Within DFT (PBEsol), TiP in Fm-3m (fixed AlP cell) is found to have a D(E) averaged from about 0.2 eV below to about 0.2 eV above EF of 0.693 states/eV per atom and a mean carrier speed at the Fermi energy of 4.903 10⁵ m/s.
marcasite-type RuN2 (at 6 GPa) was studied in HSE06 hybrid DFT, where its D(E) averaged from about 0.2 eV below to about 0.2 eV above EF equals 0.227 states/eV per atom.
AlAg2Eu2 in Immm was studied in BEEF-vdW, where its D(E) averaged from about 0.2 eV below to about 0.2 eV above EF equals 0.908 states/eV per atom, its spin polarisation near the Fermi level equals 34.02 % and its highest spin magnetic moment among all atomic sites equals 6.648 μ_B.
Within r2SCAN meta-GGA, PbInSb in P63mc (remark: doubtful) is found to have a D(E) averaged from about 0.2 eV below to about 0.2 eV above EF of 0.301 states/eV per atom.
ordered Sr0.5Ca0.5Si2 in I-4m2 was studied in DFT-LDA, where its D(E) averaged from about 0.2 eV below to about 0.2 eV above EF equals 0.271 states/eV per atom.
Zn2Pt4Mg2B in I4/mmm was studied in vdW-DF2, where its D(E) averaged from about 0.2 eV below to about 0.2 eV above EF equals 0.404 states/eV per atom.
ordered Mg0.25Cd0.75O in I4/mmm was studied in PBEsol+D3(BJ), where its D(E) averaged from about 0.2 eV below to about 0.2 eV above EF equals 0.101 states/eV per atom.
Within HISS, Ti3PtTa2 in R-3m is found to have a D(E) averaged from about 0.2 eV below to about 0.2 eV above EF of 0.315 states/eV per atom.